DFT results

RuCu in P4/nmm by r²SCAN => density 10.77 g/cm³, cohesive energy 4.93 eV/atom, states at Fermi level 0.815 per eV per atom